Calculated properties

## Ga8Rh3Sc3 (Immm)
r2SCAN meta-GGA results
interband ε2 at 3 eV: 17
interband ε2 at 5 eV: 10

## ZnRhHo (Pnma)
r2SCAN meta-GGA results
interband ε2 at 3 eV: 16
interband ε2 at 5 eV: 5.9

## PdYGe3 (Cmmm)
r2SCAN meta-GGA results
interband ε2 at 0.5 eV: 35
interband ε2 at 0.75 eV: 31
interband ε2 at 1 eV: 36
interband ε2 at 1.25 eV: 26
interband ε2 at 1.5 eV: 24
interband ε2 at 2 eV: 19

## GaPt4Sc2Ge (Amm2)
r2SCAN meta-GGA results
interband ε2 at 0.5 eV: 27
interband ε2 at 0.75 eV: 17
interband ε2 at 1 eV: 15
interband ε2 at 1.25 eV: 19
interband ε2 at 1.5 eV: 22
interband ε2 at 2 eV: 21

## InY2N (Cmcm)
r2SCAN meta-GGA results
interband ε2 at 3 eV: 12
interband ε2 at 5 eV: 7.4

## Zn5Ag5Ba2 (Amm2)
r2SCAN meta-GGA results
interband ε2 at 3 eV: 7.3
interband ε2 at 5 eV: 4.3

## Mg4Rh2CuAu (R-3m)
r2SCAN meta-GGA results
interband ε2 at 3 eV: 9.6
interband ε2 at 5 eV: 3.7

## Cd3NaRb4F12 (Im-3m)
r2SCAN meta-GGA results
interband ε2 at 3 eV: 0.01
interband ε2 at 5 eV: 0.00

## Ce2SnH2 (I4/mmm)
r2SCAN meta-GGA results
interband ε2 at 3 eV: 13
interband ε2 at 5 eV: 7.4

## Co5Mn (Cmmm)
r2SCAN meta-GGA results
interband ε2 at 3 eV: 16
interband ε2 at 5 eV: 5.6

## Ca2Sr (I4/mmm)
r2SCAN meta-GGA results
interband ε2 at 0.5 eV: 37
interband ε2 at 0.75 eV: 23
interband ε2 at 1 eV: 17
interband ε2 at 1.25 eV: 15
interband ε2 at 1.5 eV: 9.4
interband ε2 at 2 eV: 3.6

## AlTiNi2 (Fm-3m)
r2SCAN meta-GGA results
interband ε2 at 3 eV: 22
interband ε2 at 5 eV: 6.1